Simulation summary

* cubic ordered Ga0.75Al0.25P (P-43m), Pd_Ga, ordered phase of the alloy, optimal growth conditions for incorporation, chemical potentials of -0.74 eV (Pd) and -0.68 eV (Ga) relative to their elemental references: r2SCAN with HSE06 band edges (remark: not checked against measurements) ΔEf(q = +1) with the Fermi energy at the VBM 1.88 eV, ΔEf(q = 0) with the Fermi energy at the VBM 2.34 eV, ΔEf(q = -1) with the Fermi energy at the VBM 3.43 eV, ΔEf(q = -2) with the Fermi energy at the VBM 4.86 eV, ΔEf(q = -3) with the Fermi energy at the VBM 7.03 eV, defect formation energy with EF halfway between the VBM and CBM 2.29 eV